Ca4Au2Se3 (P-3m1) | the study of doping limits (r²SCAN, against HSE06's band edges) | p-type doping limit above the VBM 1.00 eV | n-type doping limit below the conduction band minimum -1.10 eV
B<sub>9</sub>C<sub>2</sub>N<sub>9</sub> (Pm, no. 6) | the study of doping limits (r²SCAN+rVV10, against HSE06's band edges) | p-type doping limit above the VBM -0.56 eV | n-type doping limit below the conduction band minimum 0.21 eV
Os2TiGe (Fm-3m) | the study of doping limits (r²SCAN, against HSE06's band edges) | p-type doping limit above the VBM -1.23 eV | n-type doping limit below the conduction band minimum 0.65 eV
LaB<sub>3</sub>N<sub>4</sub> (P-62c, no. 190) | the study of doping limits (r²SCAN, against HSE06's band edges) | p-type doping limit above the VBM 0.88 eV | n-type doping limit below the conduction band minimum -0.08 eV | larger of the doping-limit offsets E<sub>C</sub> − E<sub>lim</sub>(n) and E<sub>lim</sub>(p) − E<sub>V</sub> 0.88 eV
Ca<sub>2</sub>OS (R-3m, no. 166) | the study of doping limits (r²SCAN, against HSE06's band edges) | p-type doping limit above the VBM 0.13 eV | n-type doping limit below the conduction band minimum -0.67 eV
ScAl3N4 (I-42m) | the study of doping limits (r²SCAN, against HSE06's band edges) | p-type doping limit above the VBM 0.88 eV | n-type doping limit below the conduction band minimum -1.29 eV
Li<sub>2</sub>CdSnSe<sub>4</sub> (I-42m, no. 121) | the study of doping limits (r²SCAN+rVV10, against HSE06's band edges) | p-type doping limit above the VBM 0.75 eV | n-type doping limit below the conduction band minimum 0.31 eV | min(n-type doping limit below CBM, p-type doping limit above VBM) 0.31 eV
Ga3AsS3 (Pc) | the study of doping limits (r²SCAN+rVV10, against HSE06's band edges) | p-type doping limit above the VBM 0.77 eV | n-type doping limit below the conduction band minimum 0.57 eV | min(n-type doping limit below CBM, p-type doping limit above VBM) 0.57 eV
Li4TiSe4 (Pnma) | the study of doping limits (r²SCAN+rVV10, against HSE06's band edges) | p-type doping limit above the VBM 0.93 eV | n-type doping limit below the conduction band minimum 0.94 eV | min(n-type doping limit below CBM, p-type doping limit above VBM) 0.93 eV
ordered In<sub>0.25</sub>Ga<sub>0.75</sub>Te (R3m, no. 160) | the study of doping limits (r²SCAN+rVV10, against HSE06's band edges) | p-type doping limit above the VBM -0.88 eV | n-type doping limit below the conduction band minimum -0.04 eV
In<sub>14</sub>AlSb<sub>3</sub>As<sub>12</sub> (P1, no. 1) | the study of doping limits (r²SCAN, against HSE06's band edges) | p-type doping limit above the VBM -0.40 eV | n-type doping limit below the conduction band minimum -1.08 eV
ordered KTa<sub>0.5</sub>Nb<sub>0.5</sub>O<sub>3</sub> (Amm2, no. 38) | the study of doping limits (r²SCAN, against HSE06's band edges) | p-type doping limit above the VBM 1.09 eV | n-type doping limit below the conduction band minimum -0.97 eV
Al3RhS6 (R3) | the study of doping limits (r²SCAN, against HSE06's band edges) | p-type doping limit above the VBM 0.60 eV | n-type doping limit below the conduction band minimum 0.13 eV
ZnSc<sub>4</sub>Ga<sub>2</sub>SnS<sub>12</sub> (P2<sub>1</sub>, no. 4) | the study of doping limits (r²SCAN, against HSE06's band edges) | p-type doping limit above the VBM 1.33 eV | n-type doping limit below the conduction band minimum 1.11 eV | min(n-type doping limit below CBM, p-type doping limit above VBM) 1.11 eV
CaTa2O4 (Pmm2) | the study of doping limits (r²SCAN, against HSE06's band edges) | p-type doping limit above the VBM -0.83 eV | n-type doping limit below the conduction band minimum 1.15 eV
germanium dioxide (Pnma, no. 62) | the study of doping limits (r²SCAN, against HSE06's band edges) | p-type doping limit above the VBM 2.01 eV | n-type doping limit below the conduction band minimum -0.71 eV
ZnRh<sub>2</sub>Se<sub>4</sub> (Fd-3m, no. 227) | the study of doping limits (r²SCAN, against HSE06's band edges) | p-type doping limit above the VBM 0.10 eV | n-type doping limit below the conduction band minimum 0.16 eV
Zn3BeSe4 (I-42m) | the study of doping limits (r²SCAN+rVV10, against HSE06's band edges) | p-type doping limit above the VBM -0.51 eV | n-type doping limit below the conduction band minimum 0.46 eV
GaAs (P42/mnm) | the study of doping limits (r²SCAN, against HSE06's band edges) | p-type doping limit above the VBM -0.72 eV | n-type doping limit below the conduction band minimum -0.31 eV
LN-type zinc metastannate | the study of doping limits (r²SCAN, against HSE06's band edges) | p-type doping limit above the VBM 1.83 eV | n-type doping limit below the conduction band minimum -0.83 eV
ordered Sn<sub>0.1</sub>Ge<sub>0.9</sub> (P2<sub>1</sub>, no. 4) | the study of doping limits (r²SCAN, against HSE06's band edges) | p-type doping limit above the VBM -1.59 eV | n-type doping limit below the conduction band minimum -2.12 eV
α-copper gallium oxide | the study of doping limits (r²SCAN, against HSE06's band edges) | p-type doping limit above the VBM -0.70 eV | n-type doping limit below the conduction band minimum 0.64 eV
K<sub>3</sub>BiSe<sub>3</sub> (P2<sub>1</sub>3, no. 198) | the study of doping limits (r²SCAN+rVV10, against HSE06's band edges) | p-type doping limit above the VBM 0.36 eV | n-type doping limit below the conduction band minimum 0.41 eV | larger of the doping-limit offsets E<sub>C</sub> − E<sub>lim</sub>(n) and E<sub>lim</sub>(p) − E<sub>V</sub> 0.41 eV
BaZn<sub>2</sub>Sb<sub>2</sub> (Pnma, no. 62) | the study of doping limits (r²SCAN+rVV10, against HSE06's band edges) | p-type doping limit above the VBM -0.85 eV | n-type doping limit below the conduction band minimum -0.16 eV